DFT results

With r2SCAN+rVV10, we obtain for the (01-12) surface of Hg2In2S (space group R-3m) a surface energy of 0.51 J/m2.
With r2SCAN meta-GGA, we obtain for a (3 1 0)-oriented surface of Cr4CaC4 (space group I4/m, No. 87) a surface energy of 1.94 J/m2.
Calculations on NiLa (space group Cmcm, No. 63) with r2SCAN meta-GGA yield a shear modulus of 13 GPa and a Young's modulus of 37 GPa.
Calculations on CrNaF4 (space group P2_1/c, No. 14) with r2SCAN+U yield a formation energy of -3.07 eV/atom.